monoclinic Pt<sub>3</sub>TeBr<sub>4</sub>Cl<sub>2</sub> (space group Pm, no. 6)
functional: HSE06
calculated energy gap: 1.6 eV